{"formula": "Ba2CaSrTaNbO9", "sg": "P3m1", "xc": "r2SCAN+D3(BJ)", "volume [Å³/atom]": 15.1}
{"formula": "tetragonal In3P2Sb", "sg": "P-4m2", "xc": "PBEsol", "elastic constant C44 [GPa]": 33.85, "Poisson's ratio (Hill average)": 0.301, "Vickers hardness (empirical estimate) [GPa]": 3.953, "longitudinal speed of sound in a polycrystal [km/s]": 4.213, "transverse speed of sound in a polycrystal [km/s]": 2.249, "elastic Debye temperature [K]": 245.6}
{"formula": "rhombohedral CsB2NbO6", "sg": "R-3m", "xc": "PBEsol", "remark": "without LO-TO splitting", "highest zone-center phonon [cm-1]": 1204}
{"formula": "triclinic Ti2Sn2Te3SSe4", "sg": "P1", "case": "+1.2% [010]/[001] shear strain", "xc": "r2SCAN", "energy relative to the unstrained cell [meV/atom]": 0.155, "shear stress [GPa]": 0.126}
{"formula": "tetragonal GaAlPN", "sg": "P-4m2", "xc": "PBEsol", "density of states within about 0.2 eV of the Fermi level [states/eV per atom]": 0.094, "shear modulus (Hill average) [GPa]": 63.45, "Young's modulus (Hill average) [GPa]": 162.2, "elastic constant C11 [GPa]": 213.0, "elastic constant C12 [GPa]": 61.41, "elastic constant C13 [GPa]": 95.30}
{"formula": "orthorhombic VWAgPt", "sg": "Pmmm", "xc": "HSE06", "bulk modulus [GPa]": 237}
{"formula": "orthorhombic Cs2Cu2Cl2IBr", "sg": "Amm2", "xc": "r2SCAN", "remark": "doubtful", "hole mass (harmonic mean over directions) [m_e]": 3.691}
{"formula": "triclinic H2AlI5", "sg": "P1", "xc": "rVV10", "remark": "without LO-TO splitting", "highest zone-center phonon [cm-1]": 1905}
{"formula": "orthorhombic Hg3ZnSe4", "sg": "Amm2", "case": "external pressure of 2 GPa", "xc": "PBEsol", "volume [Å³/atom]": 26.2}
{"formula": "trigonal PdAuIn2", "sg": "P-3m1", "xc": "r2SCAN", "formation energy [eV/atom]": -0.41}
{"formula": "hexagonal ScZn2Al3", "sg": "P6/mmm", "xc": "r2SCAN", "volume [Å³/atom]": 17.1}
{"formula": "CdZn3Te4", "sg": "P-4m2", "xc": "PET-MAD-S 1.6 (machine-learned potential)", "remark": "without LO-TO splitting", "highest zone-center phonon [cm-1]": 190}
{"formula": "tetragonal ScPt2In", "sg": "I-4m2", "xc": "r2SCAN", "volume [Å³/atom]": 17.4}
{"formula": "trigonal ScCu3Ga2O6", "sg": "P-3m1", "xc": "PET-MAD-S 1.6 (machine-learned potential)", "lowest optical phonon at the zone centre (negative if imaginary) [cm⁻¹]": 41.82, "mean lattice thermal conductivity at 300 K [W/(m K)]": 14.44, "lattice thermal conductivity across the c axis at 300 K [W/(m K)]": 10.73, "lattice thermal conductivity along the c axis at 300 K [W/(m K)]": 21.87, "mean lattice thermal conductivity at 300 K with a single isotope of each element [W/(m K)]": 14.63}
{"formula": "Ti3Ni2Ga", "sg": "P4/mmm", "xc": "PET-OMat-S (machine-learned potential)", "volume [Å³/atom]": 14.3}
{"formula": "trigonal Ba3STe2", "sg": "P-3m1", "xc": "evGW0@r2SCAN", "computed smallest direct gap [eV]": 3.356}
{"formula": "orthorhombic TiV2C2", "sg": "Immm", "xc": "LDA", "density of states within about 0.2 eV of the Fermi level [states/eV per atom]": 0.393}
{"formula": "rhombohedral Mg2Hg2Se3Te", "sg": "R3m", "case": "in the unit cell of Cd2Hg2Se3Te", "xc": "PBEsol", "computed band gap [eV]": 0.00}
{"formula": "hcp Sc", "sg": "P63/mmc", "xc": "HSE06", "density of states within about 0.4 eV of the Fermi level [states/eV per atom]": 1.316}
{"formula": "trigonal Pd2Tl3", "sg": "P-3m1", "xc": "PBEsol", "volume [Å³/atom]": 21.5}
{"formula": "La2PdCuGe2", "sg": "P-6m2", "xc": "HSE06", "formation energy [eV/atom]": -0.92}
{"formula": "monoclinic P8Se3S", "sg": "Cm", "xc": "vdW-DF3-opt2", "formation energy [eV/atom]": -0.04}
{"formula": "hexagonal HfVSe2Te2", "sg": "P-6m2", "case": "in the unit cell of HfMoSe2Te2", "xc": "rVV10+SOC", "density of states within about 0.2 eV of the Fermi level [states/eV per atom]": 0.613, "largest spin moment on one atom [μB]": 1.177, "largest orbital moment on one atom, in size [μB]": 0.009}
{"formula": "hexagonal Li2Ca2SbBi", "sg": "P-6m2", "xc": "r2SCAN+D4", "formation energy [eV/atom]": -1.00}
{"formula": "hexagonal Sc3Ir2In3", "sg": "P-62m", "xc": "SevenNet-l3i5 (machine-learned potential)", "volume [Å³/atom]": 20.2}
{"formula": "orthorhombic Lu2S2Te", "sg": "Immm", "xc": "HSE06", "formation energy [eV/atom]": -2.01}
{"formula": "SnHfO3", "sg": "P21/m", "xc": "TPSS", "formation energy [eV/atom]": -2.67}
{"formula": "Ni5PdSn2", "sg": "I4/mmm", "xc": "PET-OMAD-S (machine-learned potential)", "transverse speed of sound in a polycrystal [km/s]": 2.789, "elastic Debye temperature [K]": 394.6}
{"formula": "rhombohedral Ti2FeZn3", "sg": "R-3m", "xc": "MACE-MPA-0 (machine-learned potential)", "elastic constant C44 [GPa]": 68.61, "highest zone-centre vibration of the computed cell [cm⁻¹]": 315.6, "Poisson's ratio (Hill average)": 0.297, "longitudinal speed of sound in a polycrystal [km/s]": 5.513, "transverse speed of sound in a polycrystal [km/s]": 2.963, "elastic Debye temperature [K]": 403.3}
{"formula": "rhombohedral RaNiBr6", "sg": "R-3m", "case": "in the unit cell of RaPdBr6", "xc": "HSE06", "remark": "doubtful", "computed smallest direct gap [eV]": 0.838}
{"formula": "rhombohedral Be4Zn4S5Se3", "sg": "R3m", "xc": "PET-OMAD-S (machine-learned potential)", "volume [Å³/atom]": 17.8}
{"formula": "rhombohedral WZrTe4", "sg": "R3m", "xc": "HSE06", "computed band gap [eV]": 0.00}